Within an optimally tuned hybrid (PBE-based, with a spin-orbit correction), Zn2MgSe3 in No. 9 is found to have a calculated E_g^dir − E_g (optimally tuned hybrid) of 0.00 eV. Within an optimally tuned hybrid (PBE-based, with a spin-orbit correction), Ga2SiS in No. 122 is found to have a calculated E_g^dir − E_g (optimally tuned hybrid) of 0.21 eV. CdSe (cadmium(II) selenide) in No. 186 was studied in an optimally tuned hybrid (PBE-based, with a spin-orbit correction), where its calculated E_g^dir − E_g (optimally tuned hybrid) equals 0.00 eV. Ta4Au2O11 in No. 9 was studied in an optimally tuned hybrid (PBE-based, with a spin-orbit correction), where its calculated E_g^dir − E_g (optimally tuned hybrid) equals 0.11 eV. Within an optimally tuned hybrid (PBE-based, with a spin-orbit correction), CuAlGeTe4 in I-4 is found to have a calculated E_g^dir − E_g (optimally tuned hybrid) of 0.48 eV. Mo2YSbO9 in No. 15 was studied in an optimally tuned hybrid (PBE-based, with a spin-orbit correction), where its calculated E_g^dir − E_g (optimally tuned hybrid) equals 0.04 eV. 3R delafossite CuYO2 was studied in an optimally tuned hybrid (PBE-based, with a spin-orbit correction), where its calculated E_g^dir − E_g (optimally tuned hybrid) equals 0.09 eV. ordered Cd0.2Zn0.8O in No. 119 was studied in an optimally tuned hybrid (PBE-based, with a spin-orbit correction), where its calculated E_g^dir − E_g (optimally tuned hybrid) equals 0.00 eV. Within an optimally tuned hybrid (PBE-based, with a spin-orbit correction), Zn2SrO3 in No. 71 is found to have a calculated E_g^dir − E_g (optimally tuned hybrid) of 0.66 eV. Within an optimally tuned hybrid (PBE-based, with a spin-orbit correction), FeSi-type ruthenium monosilicide is found to have a calculated E_g^dir − E_g (optimally tuned hybrid) of 0.10 eV. Li3AlH6 (lithium hexahydroaluminate) in No. 148 was studied in an optimally tuned hybrid (PBE-based), where its calculated E_g^dir − E_g (optimally tuned hybrid) equals 0.25 eV, its tuned short-range exact-exchange mixing parameter equals 44.2 % and its spread Ω of the Wannier function used in the optimal tuning equals 2.65 Å². Within an optimally tuned hybrid (PBE-based, with a spin-orbit correction), CsTh2P3O12 in No. 15 is found to have a calculated E_g^dir − E_g (optimally tuned hybrid) of 0.01 eV. WMg3N4 in No. 31 was studied in an optimally tuned hybrid (PBE-based, with a spin-orbit correction), where its calculated E_g^dir − E_g (optimally tuned hybrid) equals 0.11 eV. RaSc(BO3)F2 in P-62c was studied in an optimally tuned hybrid (PBE-based, with a spin-orbit correction), where its calculated E_g^dir − E_g (optimally tuned hybrid) equals 0.21 eV. KSb in P21/c was studied in an optimally tuned hybrid (PBE-based, with a spin-orbit correction), where its calculated E_g^dir − E_g (optimally tuned hybrid) equals 0.02 eV. spinel In5CuS8 was studied in an optimally tuned hybrid (PBE-based, with a spin-orbit correction), where its calculated E_g^dir − E_g (optimally tuned hybrid) equals 0.09 eV. Al4CO4 (aluminium tetraoxycarbide) in No. 36 was studied in an optimally tuned hybrid (PBE-based), where its calculated E_g^dir − E_g (optimally tuned hybrid) equals 0.15 eV, its tuned short-range exact-exchange mixing parameter equals 32.9 % and its spread Ω of the Wannier function used in the optimal tuning equals 3.68 Å². ordered LiSn0.5Si0.5S2 in No. 121 was studied in an optimally tuned hybrid (PBE-based, with a spin-orbit correction), where its calculated E_g^dir − E_g (optimally tuned hybrid) equals 0.03 eV. Within an optimally tuned hybrid (PBE-based, with a spin-orbit correction), GaNaK2As2 in No. 72 is found to have a calculated E_g^dir − E_g (optimally tuned hybrid) of 0.00 eV. LaCuTeS in P21/c was studied in an optimally tuned hybrid (PBE-based, with a spin-orbit correction), where its calculated E_g^dir − E_g (optimally tuned hybrid) equals 0.00 eV. ZnAlAsSe in Pmm2 was studied in an optimally tuned hybrid (PBE-based, with a spin-orbit correction), where its calculated E_g^dir − E_g (optimally tuned hybrid) equals 0.00 eV. ordered Mg0.25Zn0.75Se in No. 121 was studied in an optimally tuned hybrid (PBE-based, with a spin-orbit correction), where its calculated E_g^dir − E_g (optimally tuned hybrid) equals 0.00 eV. Within an optimally tuned hybrid (PBE-based, with a spin-orbit correction), Mg3SbN in No. 221 is found to have a calculated E_g^dir − E_g (optimally tuned hybrid) of 0.13 eV. Within an optimally tuned hybrid (PBE-based, with a spin-orbit correction), TiBa4O6 in No. 167 is found to have a calculated E_g^dir − E_g (optimally tuned hybrid) of 0.03 eV.